Task: estimate the r2SCAN ΔSCF on HSE06 geometries result for a Si atom (bonded to 1 O at 1.68 Å and 3 Si at 2.30 to 2.33 Å; 3.9 Å from the defect's centre; 1.1 Å into the Si from the interface) at a Si vacancy (charge -1; spin moment 1 μB; 1.0 Å into the Si from the interface) in a stack of SiO2 on Si(110) (remark: atoms' shifts narrowly missed their lab check; one small model of the interface; the mean of any spin-split line; the frozen core made Si's shifts 12% too large in test molecules).
Answer: Si 2p core-level shift relative to the same atom in the defect-free structure -0.51 eV